r2SCAN with spin–orbit coupling run on ordered HgSe0.25S0.75 in Pmn21, orthorhombic, hole-type charge carriers (remark: The undoped crystal's own electrons and holes change the coefficient by 10 μV/K or more up to 10¹⁹ per cm³ at 300 K, up to 10²⁰ at 600 K and up to 10²⁰ at 900 K, and the second set's often at heavier doping and lower temperature too. Those values, of which some even have their sign reversed, hang on the overlap, and on giving electrons and holes the same relaxation time. r2SCAN can close a real gap) finished: peak relaxation-time-normalized power factor at room temperature = 7.4 ×10¹⁰ W/(m K² s), peak relaxation-time-normalized power factor at 600 K = 23 ×10¹⁰ W/(m K² s), peak relaxation-time-normalized power factor at 900 K = 38 ×10¹⁰ W/(m K² s)
HSE06 with spin–orbit coupling run on chalcopyrite ZnGeAs2, free carriers (electrons) finished: peak relaxation-time-normalized power factor at room temperature = 11 ×10¹⁰ W/(m K² s), peak relaxation-time-normalized power factor at 600 K = 40 ×10¹⁰ W/(m K² s), peak relaxation-time-normalized power factor at 900 K = 78 ×10¹⁰ W/(m K² s)